First-principles data

HSE06 hybrid DFT run on ThCuNO (P4/nmm) (remark: doubtful: it includes the strain energy of another functional's geometry) finished: formation energy = -1.65 eV/atom
DFT (PBEsol) run on ordered Cd0.6Hg0.4Se (No. 160) finished: formation energy = -0.41 eV/atom
SOGGA run on BaPb4Te5 (No. 71) (remark: doubtful: it includes the strain energy of another functional's geometry) finished: formation energy = -0.59 eV/atom
PET-OMAD-S (machine-learned potential) run on ordered Ba0.5Ca0.5MgBi2 (No. 74) finished: formation energy = -0.61 eV/atom